compound; system; method; shortest bond length Hf-O [Å]; longest bond length Hf-O [Å]; bond length Hf-S (to the adsorbate) [Å]
hydroxylated m-HfO2(-111) with terminal and bridging OH coverages of 2.3 and 2.3 nm⁻²; "surface Hf atom (bonded to 6 O, and to S of the adsorbate; 1.6 Å below the adsorbate-free surface's top heavy atom) beside intact adsorbed thiophene, coverage 0.76 per nm²"; r2SCAN+rVV10; 2.03; 2.22; 2.92